Calculated properties

Task: estimate the r²SCAN result for an O vacancy (charge +2) in indium zinc oxide (amorphous, 5 In per 1 Zn) (remark: not checked against measurements; a learned potential made the glass; with the core hole its sign may differ; some sites aren't minima in HSE06; some sites include a lasting rearrangement of the glass).
Answer: initial-state O 1s ΔBE scatter (1σ) among 34 sites, each averaged over O within 4 Å of the defect, relative to the same atoms without the defect 0.13 eV

Q: What does r²SCAN give for an O vacancy holding one H (charge +1) in indium gallium oxide (amorphous, 1 In per 2 Ga) (remark: not checked against measurements; a learned potential made the glass; with the core hole its sign may differ; some sites aren't minima in HSE06; some sites include a lasting rearrangement of the glass)?
A: The initial-state O 1s ΔBE scatter (1σ) among 24 sites, each averaged over O within 4 Å of the defect, relative to the same atoms without the defect is 0.09 eV.

Q: What does r²SCAN give for interstitial H (charge -1) in gallium zinc oxide (amorphous, 1 Ga per 2 Zn) (remark: not checked against measurements; a learned potential made the glass; with the core hole its sign may differ; some sites include a lasting rearrangement of the glass; most sites probably have a lower form)?
A: The initial-state O 1s ΔBE scatter (1σ) among 29 sites, each averaged over O within 4 Å of the defect, relative to the same atoms without the defect is 0.12 eV.

Task: estimate the r²SCAN result for interstitial H (charge -1; with two electrons trapped on metals) in amorphous Ga-Zn oxide (Ga:Zn = 1:5) (remark: not checked against measurements; a learned potential made the glass; with the core hole its sign may differ; some sites may ionize in a larger cell; most sites include a lasting rearrangement of the glass; most sites are probably less stable than at charge +1).
Answer: 1σ spread over 30 sites of the initial-state O 1s core-level shift, site-averaged over non-hydroxyl O atoms within 4 Å of the defect, relative to those atoms without the defect 0.10 eV